RbNaAuSb (Ama2) was studied in r2SCAN, where its lowest zone-center optical phonon frequency (negative if imaginary) equals 34.33 cm-1.

Within PET-MAD-S 1.6 (machine-learned potential), GaAl2As3 (P31m) is found to have a Hill-averaged shear modulus GH of 39.66 GPa, an aggregate Young's modulus Y (VRH) of 99.58 GPa, an elastic constant C11 of 126.7 GPa, an elastic constant C12 of 45.39 GPa, an elastic constant C13 of 30.00 GPa and an elastic constant C33 of 146.6 GPa.